Computed values

tetragonal silver gold telluride (Ag4AuTe5) [I4/m] was studied in r2SCAN+rVV10, where its average Bader volume per Ag atom equals 19.5 Å^3, its average Bader volume per Au atom equals 21.7 Å^3 and its average Bader volume per Te atom equals 28.6 Å^3. trigonal strontium magnesium aluminum germanide (SrMgAl2Ge2) [P-3m1] was studied in r2SCAN, where its bare conduction-electron plasma energy E_p equals 5.76 eV, its smallest eigenvalue of the unscreened plasma frequency tensor equals 2.51 eV, its lowest volume plasmon energy E_p equals 13.49 eV, its solar absorptance of an opaque sample equals 37 %, its daylight transmittance of a 10 nm film equals 18 % and its spectral width of the hyperbolic regime equals 0.08 eV.